amorphous InGaO_x (In/Ga = 1/5), O atom (bonded to 1 In and 2 Ga; 3.16 Å from the defect) at interstitial H (charge -1; as a hydroxyl; nearest metals Ga at 2.4 Å, Ga at 2.4 Å, In at 2.5 Å, In at 2.6 Å and Ga at 3.0 Å) / HSE06 on r²SCAN geometries (remark: such values missed their lab check; a learned potential made the glass; metals trap two of the electrons, and in HSE06 such forms are almost never as stable as charge +1) / C_Q (e²qQ/h) of ¹⁷O 3.13 MHz
amorphous In-Zn oxide (In:Zn = 1:3), O atom (bonded to 1 In and 3 Zn at 1.95 to 2.11 Å), defect-free, quenched sample 4 / HSE06 on r²SCAN geometries (remark: such values missed their lab check; a learned potential made the glass) / C_Q (e²qQ/h) of ¹⁷O -1.73 MHz
amorphous InGaZnO_x (In/Ga/Zn molar ratio 2/1/1), O atom (bonded to 1 In, 1 Ga and 2 Zn; 2.97 Å from the defect) at an O vacancy holding two H (charge +2; as one H on metal and a hydroxyl; the missing O was bonded to 2 In and 2 Zn; nearest metals Zn at 1.9 Å, In at 2.2 Å, In at 2.2 Å, Zn at 2.6 Å and Zn at 3.5 Å) / r2SCAN meta-GGA (remark: such values missed their lab check; a learned potential made the glass) / C_Q (e²qQ/h) of ¹⁷O 0.83 MHz / EFG asymmetry parameter η 0.68
amorphous In-Ga-Zn oxide (In:Ga:Zn = 3:1:1), O atom (bonded to 2 In, 1 Ga and 1 Zn; 3.00 Å from the defect) at an O vacancy holding two H (charge +2; as one H on metal and a hydroxyl; the missing O was bonded to 3 In and 1 Ga; nearest metals Ga at 1.7 Å, In at 2.3 Å, In at 2.6 Å, In at 2.9 Å and In at 3.3 Å) / HSE06 on r²SCAN geometries (remark: such values missed their lab check; a learned potential made the glass) / C_Q (e²qQ/h) of ¹⁷O -1.55 MHz
reduced-density amorphous InGaZnO4 (ρ = 5.53 g cm⁻³), O atom (bonded to 1 Ga and 2 Zn at 1.81 to 1.95 Å), defect-free, quenched sample 7 / r2SCAN meta-GGA (remark: such values missed their lab check; a learned potential made the glass) / C_Q (e²qQ/h) of ¹⁷O 3.41 MHz / EFG asymmetry parameter η 0.57
amorphous InGaZnO_x (In/Ga/Zn molar ratio 5/1/3), O atom (bonded to 2 In, 1 Ga and 1 Zn at 1.90 to 2.23 Å), defect-free, quenched sample 4 / r2SCAN meta-GGA (remark: such values missed their lab check; a learned potential made the glass) / C_Q (e²qQ/h) of ¹⁷O 2.14 MHz / EFG asymmetry parameter η 0.69
amorphous InGaZnO_x (In/Ga/Zn molar ratio 1/1/2), O atom (bonded to 1 Ga and 2 Zn; to 1 Ga and 3 Zn without the defect; 3.43 Å from the defect) at an O vacancy (charge 0; the missing O was bonded to 1 In, 1 Ga and 2 Zn; nearest metals Zn at 1.6 Å, In at 1.9 Å, Zn at 2.3 Å, Ga at 2.5 Å and Zn at 3.2 Å) / LAK on r²SCAN geometries (remark: such values missed their lab check; a learned potential made the glass; it may ionize in a larger cell; includes a lasting rearrangement of the glass) / C_Q (e²qQ/h) of ¹⁷O 3.83 MHz
amorphous GaZnO_x (Ga/Zn = 1/5), O atom (of a hydroxyl; neighbours Ga at 1.93 Å (which has 4 O), Zn at 2.12 Å (4 O), Zn at 2.37 Å (3 O); H at 0.979 Å; 0.98 Å from the defect) at interstitial H (charge -1; as a hydroxyl; nearest metals Zn at 2.3 Å, Zn at 2.4 Å, Ga at 2.5 Å, Zn at 2.5 Å and Zn at 2.6 Å) / LAK on r²SCAN geometries (remark: such values missed their lab check; a learned potential made the glass; it may ionize in a larger cell; metals trap two of the electrons, and in HSE06 such forms are almost never as stable as charge +1; includes a lasting rearrangement of the glass) / C_Q (e²qQ/h) of ¹⁷O -5.43 MHz / EFG asymmetry parameter η 0.30
amorphous In-Zn oxide (In:Zn = 1:5), O atom (bonded to 1 In and 3 Zn at 1.94 to 2.14 Å), defect-free, quenched sample 2 / LAK on r²SCAN geometries (remark: such values missed their lab check; a learned potential made the glass) / C_Q (e²qQ/h) of ¹⁷O 1.53 MHz
amorphous InGaZnO_x (In/Ga/Zn molar ratio 2/1/3), O atom (bonded to 1 Ga and 3 Zn; 3.25 Å from the defect) at interstitial H (charge +1; as a hydroxyl; nearest metals Zn at 2.3 Å, In at 2.3 Å, Zn at 2.4 Å, Ga at 2.7 Å and Zn at 3.0 Å) / HSE06 on r²SCAN geometries (remark: such values missed their lab check; a learned potential made the glass) / C_Q (e²qQ/h) of ¹⁷O -2.15 MHz
amorphous In-Ga-Zn oxide (In:Ga:Zn = 2:3:1), O atom (bonded to 3 Ga at 1.86 to 1.91 Å), defect-free, quenched sample 1 / r2SCAN meta-GGA (remark: such values missed their lab check; a learned potential made the glass) / C_Q (e²qQ/h) of ¹⁷O 5.08 MHz / EFG asymmetry parameter η 0.66
amorphous Ga2O3, O atom (bonded to 4 Ga; 3.46 Å from the defect) at interstitial H (charge -1; as H on metal; nearest metals Ga at 1.6 Å, Ga at 2.5 Å, Ga at 2.6 Å, Ga at 2.8 Å and Ga at 3.7 Å) / r2SCAN meta-GGA (remark: such values missed their lab check; a learned potential made the glass; usually not the lowest form at this charge; includes a lasting rearrangement of the glass) / C_Q (e²qQ/h) of ¹⁷O 2.77 MHz / EFG asymmetry parameter η 0.68